DFT results

MgZn7Se8 [F-43m], Pt on Zn's site, an ordered alloy, on the 4b site with 4 Se neighbours at a mean 2.47 Å by r2SCAN with HSE06 band edges (remark: a charge may not be stable) -> lowest stable charge state -2 e
tetragonal ZnMgSe2 [P-4m2], P on the Zn site, chemically ordered alloy by DFT-HSE06 (remark: a charge may not be stable) -> lowest stable charge state -2 e
zinc-blende CdS [F-43m], Pd in an interstitial position by r2SCAN with HSE06 band edges (remark: a lower state may be missing; a further charge may be stable) -> lowest stable charge state 0.00 e
rhombohedral TiBaO3, Be on the Ba site by r2SCAN with HSE06 band edges -> lowest stable charge state 0.00 e